Calculated properties

With DFT-r2SCAN, we obtain for tetragonal KLiMn₂As₂ (space group P4/nmm) a density of 3.95 g/cm³, an energy above competing phases of -23 meV/atom and a cohesive energy of 3.14 eV/atom.

Calculations on tetragonal Cs₂AuSn (space group I4̄2m) with DFT-PBE yield a formation energy of -0.30 eV/atom.

Calculations on tetragonal TmMg₅Tl₃ (space group I4mm) with DFT-r2SCAN (remark: 4f levels left out) yield a calculated band gap of 0.00 eV.

Calculations on K4Fe3RuO8 (space group P-4) with DFT-r2SCAN yield a largest atomic moment of 3.52 μB and a magnetisation of 0.00 T.

Calculations on tetragonal CaCo₂Si₂ (space group I4/mmm) with DFT-r2SCAN yield a formation energy of -0.55 eV/atom.

Calculations on α-quartz-type GaAsO4 (space group P3121) with r²SCAN+rVV10 yield a shear modulus of 23 GPa and a Young's modulus of 57 GPa.

With r²SCAN+U, we obtain for orthorhombic CoFeCrO₄ (space group Imma) a bipolar splitting of 0.44 eV.

With DFT-r2SCAN, we obtain for orthorhombic GdRe₄GeSi (space group Cmmm) a calculated band gap of 0.00 eV.

With r²SCAN+rVV10, we obtain for hexagonal CsNb₃Te₃ (space group P6₃/m) a largest atomic moment of 0.51 μB, a magnetisation of 0.00 T, a size of the spin polarisation at Fermi level of 0.0 % and a lead of parallel spins over the best other order of -24 meV per magnetic atom.

Calculations on orthorhombic CsKSr₂Cl₆ (space group Immm) with Slack's formula on r²SCAN+rVV10's elastic constants yield a lattice thermal conductivity at 300 K by Slack's formula of 0.4 W/(m K).

With DFT-r2SCAN, we obtain for orthorhombic GdYbLuO₄ (space group Cmc2₁) a largest atomic moment of 6.84 μB, a magnetisation of 0.00 T and a lead of parallel spins over the best other order of -2 meV per magnetic atom.

With HSE06+D3, we obtain for tetragonal Pt₆S₅Br₂ (space group I4̄m2) a formation energy of -0.50 eV/atom.

With DFT-r2SCAN, we obtain for hexagonal ScV₂Mn₆Ge₄ (space group P6/mmm) a formation energy of -0.17 eV/atom.

With DFT-r2SCAN, we obtain for tetragonal Cu₂BeSiS₄ (space group I4̄) a net magnetic moment of 0.00 μB/atom.

With G0W0 from r²SCAN, we obtain for tetragonal Cs₃Sr₂Cl₇ (space group I4/mmm) a calculated excess of the least direct gap over the band gap by G0W0, before the exciton of 0.12 eV.

Calculations on monoclinic NSCl₃ (space group P2₁/m) with rev-vdW-DF2 yield a density of 2.05 g/cm³ and an energy above competing phases of 381 meV/atom.